Calculated properties

amorphous In-Ga mixed oxide with a molar In-to-Ga ratio of 2:1, O atom (bonded to 4 In; 2.93 Å from the defect) at interstitial H (charge -1; as H on metal; nearest metals In at 1.8 Å, In at 1.9 Å, In at 2.9 Å, In at 3.0 Å and Ga at 3.7 Å) | DFT (r2SCAN) (remark: not checked against measurements; a learned potential made the glass; usually not the lowest form at this charge; without the cell's charged background, about 0.2 eV higher per unit of positive charge; with the core hole its sign may differ) | initial-state O 1s binding-energy shift (relative to its element's mean in the defect-free film): -0.10 eV | initial-state O 1s binding-energy shift (relative to the same atom without the defect): 0.01 eV
amorphous Ga-Zn oxide (Ga:Zn = 1:5), O atom (bonded to 1 Ga and 2 Zn; to 1 Ga and 3 Zn without the defect; 2.71 Å from the defect) at an O vacancy (charge +2; the missing O was bonded to 1 Ga and 2 Zn; nearest metals Zn at 2.2 Å, Zn at 2.3 Å, Ga at 2.7 Å, Ga at 3.1 Å and Zn at 3.3 Å) | DFT (r2SCAN) (remark: not checked against measurements; a learned potential made the glass; includes a lasting rearrangement of the glass; without the cell's charged background, about 0.2 eV higher per unit of positive charge; with the core hole its sign may differ) | initial-state O 1s binding-energy shift (relative to its element's mean in the defect-free film): -0.07 eV | initial-state O 1s binding-energy shift (relative to the same atom without the defect): -0.41 eV
amorphous oxide with a metal composition of In:Ga:Zn = 3:2:1, O atom (neighbours Ga at 1.88 Å (which has 4 O), Zn at 1.97 Å (4 O), In at 2.05 Å (5 O); 2.72 Å from the defect) at an O vacancy (charge 0; the missing O was bonded to 1 In and 2 Ga; nearest metals Ga at 1.5 Å, In at 1.9 Å, Ga at 2.2 Å, Ga at 3.4 Å and Ga at 3.5 Å) | DFT (r2SCAN) (remark: not checked against measurements; a learned potential made the glass; with the core hole its sign may differ) | initial-state O 1s binding-energy shift (relative to its element's mean in the defect-free film): 0.21 eV | initial-state O 1s binding-energy shift (relative to the same atom without the defect): 0.35 eV
amorphous oxide with a metal composition of In:Ga:Zn = 1:1:2, O atom (bonded to 1 Ga and 3 Zn; 2.92 Å from the defect) at interstitial H (charge -1; as H on metal; nearest metals Zn at 1.6 Å, Ga at 1.8 Å, Zn at 2.9 Å, Ga at 3.0 Å and Ga at 3.3 Å) | DFT (r2SCAN) (remark: not checked against measurements; a learned potential made the glass; usually not the lowest form at this charge; includes a lasting rearrangement of the glass; without the cell's charged background, about 0.2 eV higher per unit of positive charge; with the core hole its sign may differ) | initial-state O 1s binding-energy shift (relative to its element's mean in the defect-free film): -0.30 eV | initial-state O 1s binding-energy shift (relative to the same atom without the defect): -0.37 eV
amorphous oxide with a metal composition of In:Ga:Zn = 2:1:3, O atom (bonded to 1 In and 3 Zn; 3.02 Å from the defect) at interstitial H (charge -1; as a hydroxyl; nearest metals Zn at 2.2 Å, In at 2.4 Å, In at 2.6 Å, Zn at 2.7 Å and Zn at 2.8 Å) | DFT (r2SCAN) (remark: not checked against measurements; a learned potential made the glass; it may ionize in a larger cell; metals trap two of the electrons, and in HSE06 such forms are almost never as stable as charge +1; without the cell's charged background, about 0.2 eV higher per unit of positive charge; with the core hole its sign may differ) | initial-state O 1s binding-energy shift (relative to its element's mean in the defect-free film): -0.20 eV | initial-state O 1s binding-energy shift (relative to the same atom without the defect): -0.10 eV
amorphous In-Zn oxide (In:Zn = 2:1), O atom (bonded to 2 In and 1 Zn; to 2 In and 2 Zn without the defect; 3.45 Å from the defect) at an O vacancy (charge +2; the missing O was bonded to 3 In; nearest metals In at 2.1 Å, In at 2.5 Å, In at 2.8 Å, Zn at 3.0 Å and Zn at 3.3 Å) | DFT (r2SCAN) (remark: not checked against measurements; a learned potential made the glass; includes a lasting rearrangement of the glass; without the cell's charged background, about 0.2 eV higher per unit of positive charge; with the core hole its sign may differ) | initial-state O 1s binding-energy shift (relative to its element's mean in the defect-free film): 0.15 eV | initial-state O 1s binding-energy shift (relative to the same atom without the defect): 0.07 eV
amorphous In-Zn mixed oxide with a molar In-to-Zn ratio of 1:5, O atom (bonded to 1 In and 3 Zn; 3.07 Å from the defect) at an O vacancy holding one H (charge +1; as H on metal; the missing O was bonded to 4 Zn; nearest metals Zn at 1.9 Å, Zn at 2.0 Å, Zn at 2.2 Å, Zn at 2.3 Å and Zn at 2.7 Å) | DFT (r2SCAN) (remark: not checked against measurements; a learned potential made the glass; without the cell's charged background, about 0.2 eV higher per unit of positive charge; with the core hole its sign may differ) | initial-state O 1s binding-energy shift (relative to its element's mean in the defect-free film): 0.04 eV | initial-state O 1s binding-energy shift (relative to the same atom without the defect): 0.35 eV
amorphous In-Ga mixed oxide with a molar In-to-Ga ratio of 1:5, O atom (bonded to 3 Ga; 2.98 Å from the defect) at an O vacancy (charge 0; the missing O was bonded to 3 Ga; nearest metals Ga at 1.5 Å, Ga at 1.6 Å, Ga at 2.3 Å, In at 3.5 Å and Ga at 3.7 Å) | DFT (r2SCAN) (remark: not checked against measurements; a learned potential made the glass; with the core hole its sign may differ) | initial-state O 1s binding-energy shift (relative to its element's mean in the defect-free film): 0.72 eV | initial-state O 1s binding-energy shift (relative to the same atom without the defect): -0.09 eV
amorphous In-Ga-Zn oxide (In:Ga:Zn = 5:1:6), O atom (bonded to 4 Zn; 3.13 Å from the defect) at an O vacancy (charge 0; the missing O was bonded to 2 In and 2 Zn; nearest metals In at 1.6 Å, In at 1.9 Å, Zn at 2.3 Å, Zn at 2.7 Å and Zn at 2.9 Å) | DFT (r2SCAN) (remark: not checked against measurements; a learned potential made the glass; with the core hole its sign may differ) | initial-state O 1s binding-energy shift (relative to its element's mean in the defect-free film): -0.25 eV | initial-state O 1s binding-energy shift (relative to the same atom without the defect): 0.13 eV
amorphous oxide with a metal composition of In:Ga:Zn = 4:2:3, O atom (bonded to 1 In, 1 Ga and 1 Zn; 3.16 Å from the defect) at an O vacancy (charge 0; the missing O was bonded to 2 In and 2 Zn; nearest metals Zn at 1.8 Å, In at 1.9 Å, Zn at 2.1 Å, In at 2.4 Å and Ga at 3.4 Å) | DFT (r2SCAN) (remark: not checked against measurements; a learned potential made the glass; with the core hole its sign may differ) | initial-state O 1s binding-energy shift (relative to its element's mean in the defect-free film): -0.25 eV | initial-state O 1s binding-energy shift (relative to the same atom without the defect): 0.17 eV
amorphous oxide with a metal composition of In:Ga:Zn = 1:1:4, O atom (neighbours Zn at 1.94 Å (which has 5 O), Zn at 2.02 Å (4 O), In at 2.08 Å (5 O), Zn at 2.19 Å (4 O); 2.21 Å from the defect) at an O vacancy with one H 4.2 Å away (charge -1; as H on metal; the missing O was bonded to 1 In and 3 Zn; the metals nearest to the vacant site are Ga at 1.5 Å, In at 1.8 Å, Zn at 2.5 Å, Zn at 2.6 Å and Zn at 3.3 Å) | DFT (r2SCAN) (remark: not checked against measurements; a learned potential made the glass; metals trap two of the electrons, and in HSE06 such forms are almost never as stable as charge +1; without the cell's charged background, about 0.2 eV higher per unit of positive charge; with the core hole its sign may differ) | initial-state O 1s binding-energy shift (relative to its element's mean in the defect-free film): -1.10 eV | initial-state O 1s binding-energy shift (relative to the same atom without the defect): -0.71 eV
a-InGaZnO$_4$, O atom (bonded to 2 In, 1 Ga and 1 Zn; 2.99 Å from the defect) at an O vacancy with one H 4.0 Å away (charge -1; as H on metal; the missing O was bonded to 1 In, 1 Ga and 1 Zn; the metals nearest to the vacant site are Ga at 1.4 Å, In at 1.7 Å, Zn at 2.2 Å, Zn at 3.3 Å and In at 3.5 Å) | DFT (r2SCAN) (remark: not checked against measurements; a learned potential made the glass; metals trap two of the electrons, and in HSE06 such forms are almost never as stable as charge +1; without the cell's charged background, about 0.2 eV higher per unit of positive charge; with the core hole its sign may differ) | initial-state O 1s binding-energy shift (relative to its element's mean in the defect-free film): 0.27 eV | initial-state O 1s binding-energy shift (relative to the same atom without the defect): 0.08 eV
amorphous In-Zn mixed oxide with a molar In-to-Zn ratio of 1:2, O atom (bonded to 4 Zn; 2.72 Å from the defect) at interstitial H (charge -1; as H on metal; nearest metals Zn at 1.7 Å, Zn at 1.7 Å, Zn at 2.6 Å, Zn at 2.7 Å and Zn at 2.9 Å) | DFT (r2SCAN) (remark: not checked against measurements; a learned potential made the glass; usually not the lowest form at this charge; includes a lasting rearrangement of the glass; without the cell's charged background, about 0.2 eV higher per unit of positive charge; with the core hole its sign may differ) | initial-state O 1s binding-energy shift (relative to its element's mean in the defect-free film): -0.14 eV | initial-state O 1s binding-energy shift (relative to the same atom without the defect): 0.00 eV
amorphous In-Ga oxide (In:Ga = 1:1), O atom (bonded to 3 In and 1 Ga; 2.86 Å from the defect) at an O vacancy holding two H (charge 0; as two H on metals; the missing O was bonded to 2 In and 1 Ga; nearest metals Ga at 1.7 Å, In at 2.2 Å, In at 2.2 Å, In at 3.6 Å and Ga at 3.7 Å) | DFT (r2SCAN) (remark: not checked against measurements; a learned potential made the glass; with the core hole its sign may differ) | initial-state O 1s binding-energy shift (relative to its element's mean in the defect-free film): 0.61 eV | initial-state O 1s binding-energy shift (relative to the same atom without the defect): -0.01 eV
amorphous In-Ga mixed oxide with a molar In-to-Ga ratio of 3:1, O atom (bonded to 3 In and 1 Ga; 3.88 Å from the defect) at interstitial H (charge -1; as H on metal; nearest metals Ga at 1.7 Å, In at 2.0 Å, Ga at 2.6 Å, In at 3.6 Å and Ga at 3.7 Å) | DFT (r2SCAN) (remark: not checked against measurements; a learned potential made the glass; usually not the lowest form at this charge; without the cell's charged background, about 0.2 eV higher per unit of positive charge; with the core hole its sign may differ) | initial-state O 1s binding-energy shift (relative to its element's mean in the defect-free film): -0.26 eV | initial-state O 1s binding-energy shift (relative to the same atom without the defect): -0.01 eV
amorphous oxide with a metal composition of In:Ga:Zn = 1:2:1, O atom (bonded to 1 In and 2 Ga; 3.06 Å from the defect) at interstitial H (charge -1; as a hydroxyl; nearest metals In at 2.6 Å, In at 2.6 Å, Ga at 2.7 Å, Ga at 2.8 Å and Ga at 3.0 Å) | DFT (r2SCAN) (remark: not checked against measurements; a learned potential made the glass; metals trap two of the electrons, and in HSE06 such forms are almost never as stable as charge +1; includes a lasting rearrangement of the glass; without the cell's charged background, about 0.2 eV higher per unit of positive charge; with the core hole its sign may differ) | initial-state O 1s binding-energy shift (relative to its element's mean in the defect-free film): 0.01 eV | initial-state O 1s binding-energy shift (relative to the same atom without the defect): 0.02 eV